## rhombohedral FeBiO₃ [R3c], +1% biaxial strain in the (10-10) plane
LDA results
c-axis lattice parameter: 13.19 Å
ρ: 9.428 g cm⁻³
⟨d_NN⟩: 1.998 Å
min. O–1NN distance: 1.901 Å
maximum first-shell bond length around oxygen: 1.956 Å
lattice strain Δd/d_0 of the (101̄0) planes: -0.984 %
observed: unstrained FeBiO3 (R3c): a = 5.571, c = 13.872 Å (ceramic, 298 K, XRD Rietveld refinement), density = 8.31 g/cm³ (polycrystal, pycnometer)

## wurtzite SiGe, +1.6% biaxial strain in the (10-10) plane
PBEsol results
c-axis lattice parameter: 6.566 Å
ρ: 3.808 g cm⁻³
⟨d_NN⟩: 2.408 Å
min. Si–1NN distance: 2.408 Å
maximum first-shell bond length around silicon: 2.448 Å
lattice strain Δd/d_0 of the (101̄0) planes: -0.701 %